formula & symmetry & case & method & remark & result \\
\hline
diamond-cubic germanium & - & substitutional Fe impurity, most stable geometry for each charge state & HSE06 & the spin is unsure & Ω$_{rel}$ for q = -1 with E$_F$ at the valence-band maximum 2.1 Å³; Ω$_{rel}$ for q = -1 with E$_F$ at the conduction-band minimum -6.0 Å³; slope of defect formation energy vs. (001) biaxial tensile strain, charge state -1, Fermi level at VBM -12 meV/%; slope of defect formation energy vs. tensile strain, uniaxial stress along [110], charge -1, Fermi level at the valence band edge -6 meV/% \\
WC (tungsten monocarbide) & P$\bar{6}$m2, hexagonal & self-supporting film (orientation (0001), thickness 0.71 nm), 5 atomic layers thick, W-terminated top and bottom, top side covered with 6.8 ordered Cl adatoms per nm² & PBEsol on rescaled r²SCAN geometries & - & density of states at the Fermi energy per conductor atom 0.511 states/(eV atom) \\
gaseous LaEt2(OH) & - & name: diethyl(hydroxo)lanthanum & binary-encounter-Bethe (BEB) theory on Hartree-Fock orbitals with an ωB97M-V threshold & not checked against measurements & total electron ionization cross section at 50 eV 18.6 Å²; total electron ionization cross section at 70 eV 19.5 Å²; total electron ionization cross section at 100 eV 18.8 Å²; total electron ionization cross section at 200 eV 14.8 Å²; total electron ionization cross section at 500 eV 8.62 Å²; total electron ionization cross section at 1000 eV 5.20 Å² \\
the reaction Mo(cyclo[CCHCHCHCHCH])* → Mo* + cyclo[CCHCHCHCHCH]* on Mo(110) & - & - & harmonic transition-state theory on r²SCAN+rVV10//rev-vdW-DF2 & the same calculation in rev-vdW-DF2 missed its lab check on barriers; an adsorbate's ring lies on the surface, and has nearly left its metal & log10 of the rate constant of the forward reaction in s⁻¹ at 200 °C 6.1; log10 of the rate constant of the forward reaction in s⁻¹ at 300 °C 7.3; log10 of the rate constant of the forward reaction in s⁻¹ at 400 °C 8.2 \\
a-In–Ga–Zn–O with cation ratio In:Ga:Zn = 2:1:1 & - & O atom (bonded to 4 In at 2.09 to 2.53 Å), defect-free, melt-quenched sample 8 & HSE06 on r²SCAN geometries & such values missed their lab check; a learned potential made the glass & C_Q(¹⁷O) -3.31 MHz \\
near-interface Si dangling bond backed by three Si, HfO$_2$ on Si(001) & - & 0.7 Å into the Si from interface 2, the lower (001) face of Si against HfO2, total charge 0, reaction: Si-H + H2O → Si-OH + H2 & r2SCAN & one path at one site in one model; an end point may not be fully relaxed; not checked against measurements & reactant-state energy measured from the neutral passivated site and a gas-phase H$_2$O molecule at infinite separation -0.72 eV \\
non-crystalline InGaZnO$_4$ carrying 6.9 OH per nm² of surface & - & surface O atom (bonded to Ga and Zn, and to Sn of the adsorbate; 0.8 Å below the adsorbate-free surface's top heavy atom) beside the adsorbed product of the step O-SnBr3* + H2O → O-SnBr2(OH)* + HBr (earlier: SnBr4 binds at O-H and loses Br as HBr), surface coverage 0.86 nm⁻² & PBEsol ΔSCF on r²SCAN+rVV10 geometries & its lab check passed, but had no case like this; one small patch, and a learned potential made the glass; the surface is metastable, as it has a lower form; the product may have lower forms & O 1s binding energy (referenced to the vacuum level of the adsorbate-free surface, calibrated to one measured line) 535.42 eV; O 1s binding energy shift relative to the substrate peak 0.77 eV \\
amorphous In-Ga oxide (In:Ga = 1:5) & - & O atom (bonded to 1 In and 2 Ga; 3.88 Å from the defect) at an O vacancy (charge +2; the missing O was bonded to 1 In and 2 Ga; nearest metals Ga at 1.9 Å, In at 2.2 Å, Ga at 2.3 Å, Ga at 3.2 Å and Ga at 3.3 Å) & HSE06 on r²SCAN geometries & such values missed their lab check; a learned potential made the glass & C_Q(¹⁷O) 5.57 MHz \\
sapphire (aluminium oxide) & - & Sn dopant on an Al site, M$_{tot}$ = 1 μ_B at q = 0, M$_{tot}$ = 0 μ_B at q = -1 & HSE06 & one charge is never the lowest (negative U); such values missed their lab check & emission bandwidth at 0 K for hole capture by a center of charge -1 0.68 eV \\
α-cristobalite SiO$_2$(101) surface with 4.9 single silanol groups/nm² & - & reaction Mg-O-H* + Sn(NMe2)4 → Mg-O-Sn(NMe2)3* + HNMe2 (next cycle's ligand exchange; following O-H* + MgCp2 → O-Mg(C5H5)* + CpH and then O-Mg(C5H5)* + H2O → O-Mg(OH)* + CpH; the grafted Mg is bonded to two O and one OH of the surface), 1.63 nm² surface cell & HSE06-D3(BJ)//r²SCAN+rVV10 & r2SCAN+rVV10 missed its lab check on barriers; a barrierless path may exist; the reference surface relaxed to a lower form; the starting fragment isn't quite the equation's & ΔE‡ relative to the adsorbed reactants 0.34 eV; TS energy relative to isolated reactants -1.70 eV; back-reaction barrier from the surface-bound products 0.74 eV; largest energy rise from any state to any later state along the reaction coordinate, including product desorption 0.96 eV \\
BaZrO$_3$ (barium zirconium oxide) & Pm$\bar{3}$m, cubic & cubic perovskite, ideal tensile test along [100], cell free to relax under zero stress in the other components & RPBE & - & true tensile stress σ at ε = 1% 2.20 GPa; true tensile stress σ at ε = 2.5% 5.10 GPa \\
amorphous In-Zn oxide (In:Zn = 1:1) & - & In atom (bonded to 5 O; 2.93 Å from the defect) at interstitial H (charge -1; as a hydroxyl; nearest metals Zn at 2.5 Å, Zn at 2.6 Å, Zn at 2.7 Å, In at 2.9 Å and Zn at 3.2 Å) & r2SCAN & not checked against measurements; a learned potential made the glass; it may ionize in a larger cell; metals trap two of the electrons, and in HSE06 such forms are almost never as stable as charge +1; without the cell's charged background, about 0.2 eV higher per unit of positive charge; with the core hole its sign may differ & ΔE$_B$(In 1s, initial state) with respect to the pristine-film In average -0.11 eV; initial-state In 1s core-level shift (CLS) from the same atom's binding energy in the pristine structure 0.02 eV \\